DFT results

crystal  space group  case  functional  remark  result
Al₃P₂As  -  film with its surfaces parallel to the (100) planes, ~8 Å slab cut parallel to {110} of the cubic parent structure, with N occupying the outermost As sites  optB86b-vdW  -  CBM depth below vacuum 4.08 eV
ZrReSi  P6̄2m  -  SevenNet-0 (machine-learned potential)  -  atomic volume 16.3 Å^3/atom
GeSiS₄  I4̄  -  DFT-LDA  -  calculated largest gap near E_F 2.131 eV; calculated E_LUMO − E_HOMO 2.131 eV
HZO  Pc  -  DFT (PBEsol)  -  calculated band-gap energy 3.90 eV
Sc₄AlInN₆(010) slab  Pmmn  film 4.7 angstroms in thickness  DFT (PBE)  -  E_surf 2.78 J/m2
CuTe₂Br  P2₁/c  -  DFT (PBE)  -  separation of the closest pair of atoms 2.480 Å
ScIn₂Ga₃Al₆P₁₂  P1  -  DFT (PBE)  -  CBM effective mass 0.32 m_e
HfZrSn₂Se₈  -  2D slab  HSE06 hybrid DFT  doubtful: it includes the strain energy of another functional's geometry  ΔE_mix vs. isostructural 2D Hf₃ZrSe₈ and 2D ZrSn₃Se₈ 22.19 meV/atom
WMoP₂Cl₂  P3m1  -  DFT-LDA  -  calculated largest gap near E_F 0.451 eV; calculated E_LUMO − E_HOMO 0.451 eV
Ga3PN2  Cmc21  -  HSE06@PBE  -  calculated band-gap energy 2.62 eV
HfGeSi2O8  C2  neutral O vacancy (2-fold site), 24-atom cell  DFT (PBEsol)  -  calculated largest gap near E_F 1.079 eV; calculated E_LUMO − E_HOMO 0.952 eV
In₂SeS(100) slab  Pmn2₁  film 8.2 angstroms in thickness  DFT (PBE)  -  E_surf 0.40 J/m2
TaW₂Si₆  C2/m  -  DFT (PBEsol)  -  DOS within ~0.4 eV of E_F 0.227 states/eV per atom
SrRu₂As₂(100) slab  I4/mmm  film 8.3 angstroms in thickness  DFT (PBEsol)  -  mean NN distance 2.555 Å; slab thickness d between the centres of the outermost atoms 6.485 Å; separation of the closest pair of atoms 2.355 Å
Mg₆SeSTe₄  C2/m  -  PET-MAD-S 1.6 (machine-learned potential)  -  B_0 52 GPa
WMoN₂  Pmc2₁  -  r2SCAN+SOC  -  DOS within ~0.4 eV of E_F 0.368 states/eV per atom